Calculated properties

Compound & Symmetry & Case & Method & Formation energy [eV] \\
\hline
SrAu$_5$ & P6/mmm & neutral missing Sr atom, 54-atom supercell, Au-rich conditions & DFT (PBE) & 0.21 \\
HfNi$_2$Si$_2$ & I4/mmm & neutral Hf-on-Ni antisite defect, 25-atom supercell, referenced to the pure elements & DFT (r2SCAN) & 2.82 \\